Calculations on randomly distributed Sb_Ta substitutional defects in Ta (Im-3m, no. 229) (3.0 defects per 100 lattice sites) with r²SCAN on PBEsol geometries yield an approximate percentage of the projected density of states at E_F on Ta atoms of 100 % and an approximate percentage of the projected density of states at E_F on Sb atoms of 0.0 %.
Calculations on randomly distributed Ir_Ni substitutional defects in NiAl (Pm-3m, no. 221) (6% of Ni sites, equivalent to 2.8 per 100 total lattice sites) with r²SCAN on PBEsol geometries yield an approximate percentage of the projected density of states at E_F on Ni atoms of 86 %, an approximate percentage of the projected density of states at E_F on Al atoms of 8 % and an approximate percentage of the projected density of states at E_F on Ir atoms of 6 %.
With r²SCAN on PBEsol geometries, we obtain for randomly distributed Zn_Cu substitutional defects in Cu (Fm-3m, no. 225) (5.8 defects per 100 lattice sites) an approximate percentage of the projected density of states at E_F on Cu atoms of 96 % and an approximate percentage of the projected density of states at E_F on Zn atoms of 4 %.
With r²SCAN on PBEsol geometries, we obtain for randomly distributed Pd_Al substitutional defects in Al (Fm-3m, no. 225) (2.9 defects per 100 lattice sites) an approximate percentage of the projected density of states at E_F on Al atoms of 88 % and an approximate percentage of the projected density of states at E_F on Pd atoms of 12 %.